DFT results

r²SCAN+rVV10 predicts that an antiparallel bilayer of H-WTe2 on H-MoTe2 in AbA BaB stacking (sites lettered from the bottom, anions in capitals, strained to a common lattice) (remark: not checked against measurements) has a VBM at K relative to the vacuum level above of -4.878 eV, a share of the VBM partial charge density in layer 1 from the bottom of 10 %, a share of the VBM partial charge density in layer 2 from the bottom of 90 %, a conduction band minimum at K relative to the top vacuum level of -3.861 eV, a CBM weight on layer 1 from the bottom of 100 % and a CBM weight on layer 2 from the bottom of 0.00 %.
r²SCAN+rVV10 gives the etch step (*O)SiF3 + NH3(g) → *OH + SiF3(NH2)(g) (NH3 breaking the last Si-O back bond; once the site has reacted with 2 HF) on α-cristobalite SiO2(101) at a single-silanol coverage of 4.9 groups/nm² (in-plane cell area of 1.63 nm²) a ΔE_ZPE, adsorbed reactant to TS of -0.07 eV, a zero-point correction to the barrier measured from the separated reactants of 0.09 eV, a change in zero-point energy upon adsorption, before reaction of 0.16 eV and a change in zero-point energy from isolated reactants to isolated products of 0.02 eV.
harmonic transition-state theory on RPBE//rev-vdW-DF2 predicts that the elementary step CH4* + * → CH3* + H* on Ir(111) has a log10 of the forward rate constant in s⁻¹ at 200 °C of 2.3, a log10 of the forward rate constant in s⁻¹ at 300 °C of 3.7, a log10 of the forward rate constant in s⁻¹ at 400 °C of 4.8, a log10 of the reverse reaction rate per site in s⁻¹ at unit coverages and 300 °C of 7.0 and a log10 γ at 300 °C, γ = reaction probability per gas-surface collision of -9.8.
PBEsol predicts that the band of the bend of OH bonded to two Sr and Ti (the higher in wavenumber of 2 such; 4 modes per cell) on hydroxylated tetragonal SrTiO3(001), SrO-ended, with 3.3 OH that bridge two Sr and 3.3 lattice OH per nm² (1.2 nm² cell) (remark: such values missed their lab check in r2SCAN+rVV10; the real surface's full reconstruction is left out) has an intensity-weighted band center in the harmonic approximation of 1227 1/cm.
PBE0-D3(BJ)//ωB97X-D3(BJ) predicts that the gas-phase dissociative electron attachment e⁻ + Si(OH)(OtBu)3 → Si(OtBu)3⁻ + OH (remark: not checked against measurements) has a thermochemical threshold Eth(0 K) of 4.50 eV.
HSE06 on r²SCAN geometries gives an O atom (bonded to 1 In, 2 Ga and 1 Zn; 3.26 Å from the defect) at an O vacancy (charge 0; the missing O was bonded to 3 In; nearest metals In at 1.9 Å, In at 2.0 Å, In at 2.1 Å, Zn at 2.9 Å and Ga at 3.4 Å) in amorphous InGaZnO4 (cooled at 3 K/ps) (remark: such values missed their lab check; a learned potential made the glass) a ¹⁷O quadrupole coupling constant (C_Q) of 1.72 MHz.
B3LYP-D4/C-PCM with no outer waters predicts that [CrF(OH)3(H2O)2]- in aqueous media (octahedrally coordinated, quartet spin state) has an interatomic distance between bonded chromium and fluorine atoms of 1.942 Å, a shortest Cr–O(hydroxide) distance of 1.926 Å, a d_max(Cr–OH) of 1.947 Å, a d_min(Cr–OH2) of 2.156 Å and a greatest chromium–oxygen bond length to an aqua ligand of 2.161 Å.
RPBE//rev-vdW-DF2 predicts that the surface reaction RhI2_ads → RhI_ads + I_ads on RhAl(110), Al/Rh termination (remark: this method puts whole depositions too far uphill) has a surface reaction energy ΔE, each adsorbate in its own cell of 0.19 eV.
RPBE//rev-vdW-DF2 gives SiH3OC(CH3)(CHC(CH3)(O)) adsorbed on Si-terminated CoSi2(111) (remark: the same calculation in rev-vdW-DF2 missed its lab check; a lower, chelated state may have been missed) an adsorption energy ΔE_ads (exothermic negative) of 0.44 eV and an E_f (vs. CH4(g), H2O(g), SiH4(g), H2(g)) of 6.65 eV.
r²SCAN-D4//ωB97X-D3(BJ) predicts that the gas-phase ion-pair formation e⁻ + ZnH(NH2) → Zn(NH2)⁺ + H⁻ + e⁻ (remark: not checked against measurements) has a thermochemical threshold Eth(0 K) of 10.87 eV.
r2SCAN predicts that an ordered alloy with Ti on 1 of 16 Ge sites in Ge (Fd-3m) (neutral Ge15Ti cell of symmetry F-43m, in tension along [111], other stresses relaxed) has a minimum Ge–Ge distance at maximum stress among atoms that are neighbors in the unstrained crystal of 2.46 Å, a longest Ge–Ge bond length at peak stress (bonds as defined in the unstrained crystal) of 2.99 Å, a d_min(Ge–Ti) at peak stress (neighbor pairs of the unstrained lattice) of 2.57 Å and a length of the longest original Ge–Ti bond at the stress maximum of 2.75 Å.
HSE06 on r²SCAN+rVV10 geometries gives Si-substituted polar orthorhombic HfO2 (6.25% of cation sites) with plane-by-plane dopant filling of adjacent cation planes normal to the Pca2_1 c axis (Hf30Si2O64 cell relaxed to zero stress, spatially uniform P reversal passing through the tetragonal configuration) (remark: the tetragonal structure is distorted) a computed band gap (at the transition state) of 6.2 eV.